DFT results

With PBEsol on r²SCAN geometries, we obtain for Sn(i) in trigonal ditungsten carbide (W2C) (P-31m, no. 162) (remark: not checked against measurements; a lower, disordered structure isn't counted) a heat of solution of Sn from bulk tin of 8.01 eV. Calculations on Na(Ti) in cubic titanium carbide (TiC) (Fm-3m, no. 225) (element-rich limits at μi = μi(pure element) or where a vacancy formation energy reaches zero, other compounds neglected) with PBEsol on r²SCAN geometries (remark: not checked against measurements) yield a defect formation energy of dissolved Na, Ti-rich chemical potentials, bulk Na reference of 6.87 eV and a defect formation energy of dissolved Na, C-rich chemical potentials, bulk Na reference of 6.20 eV. Calculations on an additional molybdenum atom in the amorphous CaMgSi2O6 matrix (in charge state +3, EF = (E_VBM + E_CBM)/2, averaged over the most favourable site per cell) with DD-PBE0 on r²SCAN geometries (remark: not checked against measurements; a learned potential made the glass) yield a dissolution energy with respect to a free Mo atom of -5.54 eV. With RPBE on r²SCAN geometries, we obtain for Sc(Ti) in orthorhombic titanium disilicide (TiSi2) (Cmcm, no. 63) (element-rich limits at μi = μi(pure element) or where a vacancy formation energy reaches zero, other compounds neglected) (remark: not checked against measurements) a defect formation energy of dissolved Sc, Ti-rich chemical potentials, bulk Sc reference of 0.00 eV and a defect formation energy of dissolved Sc, Si-rich chemical potentials, bulk Sc reference of -1.38 eV. With r2SCAN meta-GGA, we obtain for Sn(Rh) in orthorhombic rhodium silicide (RhSi) (Pnma, no. 62) (element-rich limits at μi = μi(pure element) or where a vacancy formation energy reaches zero, other compounds neglected) (remark: not checked against measurements) a defect formation energy of dissolved Sn, Rh-rich chemical potentials, bulk Sn reference of 3.43 eV and a defect formation energy of dissolved Sn, Si-rich chemical potentials, bulk Sn reference of 1.74 eV. Calculations on La(Al) in cubic Sc-Al compound ScAl (Pm-3m, no. 221) with PBEsol on r²SCAN geometries (remark: not checked against measurements; may not be converged with the cell's size) yield a dissolution energy of La with elemental bulk La and Al as reference states of 2.60 eV. With RPBE on r²SCAN geometries, we obtain for Os(B) in hexagonal niobium diboride (NbB2) (P6/mmm, no. 191) (remark: not checked against measurements) a dissolution energy of Os with elemental bulk Os and B as reference states of 3.51 eV. Calculations on the V_Si–O complex in orthorhombic nickel monosilicide (NiSi) (Pnma, no. 62) (O coordination: 1 Si + 3 Ni, incl. E_f(V_Si) vs. elemental Si, O source: H2O, H2 released) with RPBE on rescaled r²SCAN geometries (remark: not checked against measurements) yield a heat of solution without zero-point correction of 3.35 eV and an E_sol incl. r2SCAN ZPE of 3.14 eV. Calculations on Li on Al's site in Al (Fm-3m) with optB86b-vdW on r²SCAN geometries (remark: not checked against measurements) yield a heat of solution of Li from bulk lithium of -0.45 eV. Calculations on Mn(Al) in cubic platinum dialuminide (PtAl2) (Fm-3m, no. 225) with r2SCAN meta-GGA (remark: not checked against measurements) yield a dissolution energy of Mn with elemental bulk Mn and Al as reference states of 0.87 eV. Calculations on the V_C–B complex in hexagonal Ta2AlC (tantalum aluminum carbide) (P63/mmc, no. 194) (B–Ta coordination number 6, E_f(V_C) included, reference states: rhombohedral α-B and elemental C) with r2SCAN meta-GGA (remark: not checked against measurements) yield a heat of solution without zero-point correction of 0.12 eV. Calculations on Sn(Hf) in cubic hafnium carbide (HfC) (Fm-3m, no. 225) (element-rich limits at μi = μi(pure element) or where a vacancy formation energy reaches zero, other compounds neglected) with PBEsol on r²SCAN geometries (remark: not checked against measurements) yield a defect formation energy of dissolved Sn, Hf-rich chemical potentials, bulk Sn reference of 5.27 eV and a defect formation energy of dissolved Sn, C-rich chemical potentials, bulk Sn reference of 4.05 eV.